First-principles data

- amorphous InGaZnO4 of low density (5.53 g/cm³), Ga atom (bonded to 4 O; 2.66 Å from the defect) at an O vacancy holding two H (charge 0; as two H on metals; the missing O was bonded to 2 In, 1 Ga and 1 Zn; nearest metals Ga at 1.7 Å, Zn at 2.1 Å, In at 2.5 Å, In at 2.8 Å and Ga at 2.9 Å): r²SCAN (remark: not checked against measurements; a learned potential made the glass; with the core hole its sign may differ) Ga 1s XPS binding energy shift (initial-state approximation) referenced to the mean of all Ga sites in the defect-free film 0.01 eV, initial-state contribution to the Ga 1s binding energy shift, referenced to the same atom with no defect present -0.21 eV